Compound & Symmetry & Case & Method & Remark & Result & experimental value \\
\hline
InAl3Ga2N6 & Pm & - & DFT (PBE) & - & electron effective mass 0.21 m_e & - \\
ZrO2 & P42/nmc & (100) surface, 5.4 Å film & HSE06@PBE & - & ionization energy 5.88 eV & - \\
CsO3Cl (1 0 0) surface & Pmn21 & 13.1 Å thick layer & DFT (r2SCAN) & - & electron affinity χ 0.79 eV & - \\
ordered Ta0.5Nb0.5 & - & (010) slab, film thickness ~14 Å, {110}-oriented with respect to the parent cubic axes, Hf in place of the outermost Nb & LDA (VWN) & - & density of states N(E) averaged over approximately EF ± 0.2 eV 1.426 states/eV per atom & - \\
TiMnIr2Br12 & C2 & - & hybrid DFT (HSE06) & - & magnetization M 0.31 μB per atom & - \\
HgP4 & P21/c & neutral P vacancy (next to 2 P), 40-atom cell, P-rich & PET-OMat-S+D3(BJ) (machine-learned potential) & doubtful: it relaxed to a cell whose proportions differ from the given one's by over 8% & ΔEf 0.70 eV & - \\
InGa4AlN6 & P3m1 & P substitutional on N (site 5 of 6), 1 out of 24 & PBE0@PBE & - & theoretical maximum gap around the Fermi energy 2.438 eV; theoretical gap between the highest occupied and lowest unoccupied levels 2.438 eV & - \\
LaAlO3 & Imma & neutral O monovacancy (site 2 of 2), cell size N_atoms = 40 & HSE06@PBE & - & theoretical maximum gap around the Fermi energy 3.171 eV; theoretical gap between the highest occupied and lowest unoccupied levels 2.332 eV & undoped LaAlO3 (perovskite, R-3c): band gap = 5.6 eV \\
NbCl4 & C2/m & - & DFT (LDA) & doubtful: it includes the strain energy of another functional's geometry & enthalpy of formation -1.52 eV per atom & formation enthalpy = -694.5 kJ/mol (298 K) \\
ScAg2Al & Fm-3m & neutral Ag vacancy, 32-atom cell, from the pure elements & PET-MAD-S 1.6 (machine-learned potential) & - & ΔEf 0.71 eV & - \\
InBAsP (1 0 0) surface & Pmn21 & 5.5 Å thick layer & DFT (PBEsol) & - & nearest-neighbor distance averaged over all atoms 2.114 Å; z_max − z_min of the slab's atomic positions 4.463 Å; min. internuclear distance 1.885 Å & - \\
ordered Ta0.5Nb0.5P & Cm & - & PET-OMAD-S (machine-learned potential) & - & enthalpy of formation -1.07 eV per atom & - \\
Hf2NbTaTiC5 & Imm2 & - & DFT (PBE) & doubtful: it includes the strain energy of another functional's geometry & enthalpy of formation -0.86 eV per atom & - \\
Bi & - & (0001) slab, about 8 Å thick, with indium in place of the outermost bismuth & PBE+SOC & - & density of states N(E) averaged over approximately EF ± 0.2 eV 0.933 states/eV per atom & - \\
HfPt2Se5Te (0 1 0) surface & Cm & 3.8 Å thick layer & DFT (PBEsol) & - & electron affinity χ 4.93 eV & - \\
W3Ge2Si4 & Fmm2 & - & optB86b-vdW & - & density of states N(E) averaged over approximately EF ± 0.2 eV 0.118 states/eV per atom & - \\
InBP2 & P3m1 & Ge substituting for In, 1 in 9 & MS2 & - & density of states N(E) averaged over approximately EF ± 0.4 eV 0.161 states/eV per atom & - \\
InAlGa2O6 & R3 & - & hybrid DFT (HSE06) & - & theoretical electronic band gap 4.40 eV & - \\
Ni2B (1 0 0) surface & I4/mcm & 7.5 Å thick layer & DFT (PBEsol) & - & density of states N(E) averaged over approximately EF ± 0.2 eV 0.701 states/eV per atom & - \\
AgCd2AlTe4 & Amm2 & Fe substitutional on Cd (site 2 of 2), 25% Fe doping & DFT (PBEsol) & doubtful: the moment doesn't fit the electron count, so bands are partly filled on this k-mesh & net magnetic moment of the simulation cell (spin only) 3.714 Bohr magnetons; largest atomic spin magnetic moment 3.005 Bohr magnetons & - \\
Ba2SrHf2TiO9 & Cmmm & - & PBEsol+U & - & electron effective mass 0.67 m_e & - \\
r-BN & - & two-dimensional structure, layer count 1 & MS2 & - & ionization energy 5.92 eV & - \\
ordered Hf0.75Zr0.25O2 & P-4m2 & neutral Zr self-interstitial, cell size N_atoms = 48 & DFT (r2SCAN) & - & largest displacement of a host atom 0.207 Å & - \\
Bi3SbSe2Te4 (0 1 0) surface & Cm & 6.4 Å thick layer & DFT (PBEsol) & - & nearest-neighbor distance averaged over all atoms 2.766 Å; z_max − z_min of the slab's atomic positions 6.162 Å; min. internuclear distance 2.538 Å & - \\